DFT results

When Y$_{6}$InGa$_{2}$P$_{3}$ (C2/m) is calculated with DFT-LDA (remark: doubtful: it includes the strain energy of another functional's geometry), the mixing energy relative to Y$_{2}$InP and Y$_{2}$GaP in the R-3m structure is 9.479 meV per atom.